Mg<sub>7</sub>Zn<sub>2</sub>As<sub>2</sub>Te<sub>6</sub> (P-3m1) by r2SCAN+rVV10 → bulk elastic modulus 57 GPa
CaBAsO<sub>5</sub> (P2<sub>1</sub>/c) by r²SCAN → bulk elastic modulus 98 GPa